Calculated properties

When the reaction C2H5O* → C2H5* + O* at a full inhibitor layer of ethanol (bound by EtOH → C2H5O* + ½ H2; 4.7 per nm²) on clean Cu(111) (1.48 nm² surface unit cell) is calculated with r²SCAN+rVV10, the O-C distance at the transition state (a bond that the reaction breaks) is 2.08 Å and the lower bound on the transition state's imaginary frequency is 468 cm-1.